{"compound": "a-InGaZnO4 cooled at a rate of 270 × 10¹² K/s", "system": "Ga atom (neighbours O at 1.84, 1.86 and 1.87 Å; H at 1.59 Å; nearest metal Zn at 2.93 Å; 1.59 Å from the defect) at an O vacancy holding one H (charge -1; as H on metal; the missing O was bonded to 2 In, 1 Ga and 1 Zn; nearest metals Ga at 1.8 Å, Zn at 1.9 Å, In at 2.3 Å, In at 3.5 Å and In at 3.6 Å)", "method": "DFT (r2SCAN)", "remark": "not checked against measurements; a learned potential made the glass; metals trap two of the electrons, and in HSE06 such forms are almost never as stable as charge +1; includes a lasting rearrangement of the glass; without the cell's charged background, about 0.2 eV higher per unit of positive charge; with the core hole its sign may differ", "initial-state Ga 1s binding-energy shift (relative to its element's mean in the defect-free film) [eV]": 0.07, "initial-state Ga 1s binding-energy shift (relative to the same atom without the defect) [eV]": 0.22}
{"compound": "Ge(100)(2×1) with two Cl atoms per dimer (one on each Ge)", "system": "etch step (*Ge)2(*GeCl)GeCl + H2O(g) → (*Ge)2GeCl(OH) + *GeHCl (H2O breaking the Ge-Ge dimer bond), 1.28 nm² slab model", "method": "r²SCAN+rVV10", "remark": "its k-points omit Γ, so the gap may be too wide", "highest occupied level of the slab (before the step, relative to vacuum) [eV]": -6.41, "lowest unoccupied level of the slab (before the step, relative to vacuum) [eV]": -5.10}
{"compound": "MoCl3* → MoCl2* + Cl* on the Si-terminated Mo5Si3(110) surface", "method": "optB88-vdW//rev-vdW-DF2", "remark": "the same calculation in rev-vdW-DF2 missed its lab check", "activation barrier from the adsorbed reactant [eV]": 0.65}
{"compound": "a-In–Ga–Zn–O with cation ratio In:Ga:Zn = 1:3:2", "system": "O atom (neighbours Ga at 1.79 Å (which has 4 O), Zn at 1.87 Å (5 O), In at 2.12 Å (4 O); 3.97 Å from the defect) at an O vacancy holding one H (charge -1; as H on metal; the missing O was bonded to 1 In and 3 Ga; nearest metals Ga at 1.8 Å, Ga at 2.2 Å, In at 2.2 Å, Ga at 2.4 Å and Ga at 3.0 Å)", "method": "DFT (r2SCAN)", "remark": "not checked against measurements; a learned potential made the glass; metals trap two of the electrons, and in HSE06 such forms are almost never as stable as charge +1; includes a lasting rearrangement of the glass; without the cell's charged background, about 0.2 eV higher per unit of positive charge; with the core hole its sign may differ", "initial-state O 1s binding-energy shift (relative to its element's mean in the defect-free film) [eV]": -0.75, "initial-state O 1s binding-energy shift (relative to the same atom without the defect) [eV]": -0.47}
{"compound": "MgO", "space_group": "Fm-3m", "system": "Se on O's site, neutral, 1e20 defects/cm³", "method": "PBEsol (partly with r²SCAN force constants) + T-matrix and Boltzmann transport", "remark": "the same calculation in r2SCAN missed its lab check", "lattice thermal conductivity at 300 K (with only the defect's mass change) [W/(m K)]": 45.1, "lattice thermal conductivity at 300 K (with only the defect's force-constant change) [W/(m K)]": 38.4}
{"compound": "bare W(110) substrate", "system": "ordered monolayer of the thiol C12H26S (R-SH → RS* + ½ H2, R = dodecyl), molecular coverage 4.04 nm⁻², 2 per periodic cell", "method": "rev-vdW-DF2", "number of gauche bonds in the tails [per cell]": 0, "mean number of bonds to the surface [per molecule]": 3, "mean bond length from the molecule's S to the surface's W [Å]": 2.48}
{"compound": "adsorbate-free Rh(111)", "system": "surface Rh atom (bonded to 9 Rh, and to O of the adsorbate; 0.1 Å above the adsorbate-free surface's top heavy atom) beside intact adsorbed H2O2, coverage 1.01 × 10¹⁴ cm⁻²", "method": "PBEsol ΔSCF on r²SCAN+rVV10 geometries", "remark": "at best metastable, as a reacted form is lower", "core-level Rh 3d5/2 binding energy (from the Fermi level, calibrated to one measured line) [eV]": 307.05, "core-level Rh 3d5/2 binding-energy shift (relative to the substrate's own line) [eV]": -0.17}
{"compound": "an interstitial O2 molecule in amorphous In-Ga-Zn oxide (In:Ga:Zn = 2:1:1)", "system": "at a site beside a void where it rests at charge 0 as a triplet O2 molecule, with O bonded to In at 2.43 Å, and O bonded to no metal, Fermi level at the conduction band minimum, against O2 gas", "method": "DD-PBE0", "remark": "a learned potential made the glass; not checked against measurements, and a related check on crystals missed; without dispersion; one site in one model", "formation energy (charge 0) [eV]": 1.15, "formation energy (charge -1) [eV]": -0.07, "formation energy (charge -2) [eV]": -0.68}
{"compound": "(0001) face of β-Si3N4, starting from 6.0 F nm⁻² and 6.0 NH nm⁻², following replacement of 4.0 N nm⁻² at a ratio of 3 F per N", "system": "reaction N(surface) + 3 HF(g) → 3 F(surface) + NH3(g), A = 1.50 nm² per surface cell", "method": "RPBE//r²SCAN+rVV10", "remark": "not checked against measurements; a rebuilt layer, which a real surface needn't reach", "mean reaction energy (from zero up to this coverage) [eV]": -2.60, "mean reaction energy (from 2.7 per nm² up to this coverage) [eV]": -4.24}
{"compound": "Al2Ga2Ca", "space_group": "I4/mmm", "system": "cell and coordinates from the r²SCAN meta-GGA", "method": "r²SCAN + spin-orbit coupling + Boltzmann transport with a constant relaxation time", "remark": "the same calculation in r2SCAN missed its lab check on Hall coefficients for a constant mean free path; the mean Hall coefficient's sign depends on the scattering that is assumed; so anisotropic that a polycrystal's value can lie far from the mean", "ordinary weak-field Hall coefficient at 295 K (negative if electron-like) (field along a) [×10⁻¹⁰ m³/C]": 2.84, "ordinary weak-field Hall coefficient at 295 K (negative if electron-like) (field along c) [×10⁻¹⁰ m³/C]": -2.09, "ordinary weak-field Hall coefficient at 295 K (negative if electron-like) (averaged over directions) [×10⁻¹⁰ m³/C]": 1.19}
{"compound": "hydroxylated α-cristobalite SiO2(101) with 4.9 single silanols per nm²", "system": "reaction O-SiH(NMe2)2* + H2O → O-SiH(NMe2)(OH)* + HNMe2 (co-reactant's ligand exchange; following O-H* + SiH(NMe2)3 → O-SiH(NMe2)2* + HNMe2; the grafted Si is bonded to one O of the surface), lateral cell area of 1.63 nm²", "method": "HSE06-D3(BJ)//r²SCAN+rVV10", "remark": "not checked against measurements; other bonds change too", "reaction energy (from the separated reactants to the separated products) [eV]": -0.38}
{"compound": "epitaxial Re strained to the in-plane lattice of Ti(0001)", "method": "DFT (PBEsol)", "remark": "the same calculation in r2SCAN+rVV10 missed its lab check on wetting; the slab's magnetism may be an artefact; includes a change of the substrate itself", "energy per atom to add monolayer 1 from the unstrained bulk metal (negative if it wets) [eV]": 0.30, "energy per atom to add monolayer 2 from the unstrained bulk metal [eV]": 0.26, "change in surface energy from the first monolayer, against the bulk metal [J/m²]": 0.66, "binding energy per atom of the first monolayer against free atoms (positive if bound) [eV]": 8.49, "energy per atom to bury the first monolayer under the substrate's top layer [eV]": -0.63}
{"compound": "a-In–Ga–Zn–O with cation ratio In:Ga:Zn = 1:1:4", "system": "H atom (of a hydroxyl; nearest O at 0.984 and 1.85 Å; its O has Zn at 2.02 Å (which has 4 O), Zn at 2.14 Å (3 O), In at 2.16 Å (5 O)) at interstitial H (charge -1; as a hydroxyl; nearest metals Ga at 2.5 Å, Zn at 2.6 Å, Zn at 2.6 Å, In at 2.6 Å and Zn at 2.7 Å)", "method": "DFT (r2SCAN)", "remark": "such values missed their lab check, which had only other elements; a learned potential made the glass; it may ionize in a larger cell; metals trap two of the electrons, and in HSE06 such forms are almost never as stable as charge +1", "quadrupole coupling C_Q of ²H [MHz]": 0.234, "field-gradient asymmetry η": 0.03}
{"compound": "V_O–S complex near the a-HfO2/a-InGa3Zn2O8 interface", "system": "0.7 Å deep in a-InGa3Zn2O8, measured from interface 1", "method": "DFT (r2SCAN)", "remark": "one site in one model; a metastable level in HSE06; the glass itself may hold the carrier; includes a wider rearrangement of the stack; its depth differs with its charge; the same calculation in HSE06 missed its lab check", "transition level above valence band of amorphous InGa3Zn2O8 (+4/+3) [eV]": 1.51, "transition level above valence band of amorphous InGa3Zn2O8 (+3/+2) [eV]": 1.40}
{"compound": "RuSi (ruthenium monosilicide)", "space_group": "Pm-3m", "system": "oxygen interstitial migration", "method": "PBEsol on rescaled r²SCAN geometries", "remark": "not checked against measurements; reaching this path from the most stable site may cost more", "migration barrier for diffusion in three dimensions (without zero-point energy) [eV]": 0.45, "migration barrier for diffusion in three dimensions (with zero-point energy from r2SCAN) [eV]": 0.43}
{"compound": "loss of one H atom from adsorbed N(CH3)2 to the Co/Si-terminated CoSi(100) surface, leaving CH3NCH2* and H*", "method": "r²SCAN+rVV10//rev-vdW-DF2", "remark": "not checked against measurements; the slab's lower magnetic state isn't used", "reaction energy (each species adsorbed separately) [eV]": 0.19}
{"compound": "TaSi2 (tantalum disilicide)", "space_group": "P6222", "system": "gold interstitial migration", "method": "DFT (r2SCAN)", "Bader charge of Au (in the lowest state) [e]": -2.59, "magnetic moment of Au (in the lowest state) [μB]": 0.0, "relaxation volume (in the lowest state) [Å³]": 27.8, "shortest Au-Si distance (in the lowest state) [Å]": 2.26, "shortest Au-Ta distance (in the lowest state) [Å]": 2.74}
{"compound": "gaseous PH2(NCO)⁺", "system": "doublet, cation of: (isocyanato)phosphine", "method": "ωB97X-D3(BJ)", "zero-point energy [eV]": 0.864, "lowest harmonic wavenumber [cm-1]": 106, "highest harmonic wavenumber [cm-1]": 2545}
{"compound": "PdF3 (palladium(II,IV) fluoride)", "space_group": "R-3c", "method": "rev-vdW-DF2", "remark": "not checked against measurements; counts from a falsely ferromagnetic state of an element; open d shells are described poorly without a U", "harmonic free energy of formation at 200 °C (from solid Pd and F2 gas at 1 bar) [eV/atom]": -1.015, "harmonic free energy of formation at 300 °C (from solid Pd and F2 gas at 1 bar) [eV/atom]": -0.957, "harmonic free energy of formation at 400 °C (from solid Pd and F2 gas at 1 bar) [eV/atom]": -0.900}
{"compound": "anatase TiO2(101) without adsorbates", "system": "A = 1.16 nm² per surface cell", "method": "r²SCAN+rVV10", "highest occupied level of the slab's upper half (relative to vacuum) [eV]": -7.74, "lowest unoccupied level of the slab's upper half (relative to vacuum) [eV]": -5.00}
{"compound": "zinc blende GaN with As on 8.33% of the anion sites", "system": "stress-free, Ga48N44As4 cell", "method": "DFT (LDA)", "remark": "not checked against measurements", "lattice constant a [Å]": 4.547}
{"compound": "O-covered Al(110) at a coverage of 26.7 O atoms/nm², starting from the clean surface", "system": "reaction O(g) → O(surface), A = 0.90 nm² per surface cell", "method": "rev-vdW-DF2//r²SCAN+rVV10", "remark": "r2SCAN+rVV10 missed its lab check; a rebuilt layer, which a real surface needn't reach", "mean reaction energy (from zero up to this coverage) [eV]": -8.06}
{"compound": "CH3NH2* → CH2NH2* + H* on the Al-terminated Al3Ta(110) surface", "method": "harmonic transition-state theory on rev-vdW-DF2", "remark": "this method missed its lab check on barriers", "log10 of the forward rate constant in s⁻¹ (200 °C)": -3.1, "log10 of the forward rate constant in s⁻¹ (300 °C)": -0.4, "log10 of the forward rate constant in s⁻¹ (400 °C)": 1.5, "log10 of the reaction probability per collision from the gas (300 °C)": -8.0}
{"compound": "gas-phase reaction Al(C2H5)2Br → Al(C2H5)2 + Br", "method": "a collision-limit estimate on CCSD(T)//PBE0-D3(BJ) with Lindemann falloff", "remark": "not checked against measurements", "log10 of an upper bound on the rate constant in s⁻¹ (300 °C, in 100 Pa of N2)": -23.5}